Simulation summary

InAl3N3As [P3m1, No. 156] by DFT (r2SCAN) -> V/N 14.3 Å^3/atom
Bi3S3O2 [I4/mmm], at 3 GPa by HSE06+D3 -> theoretical minimum vertical band gap 0.595 eV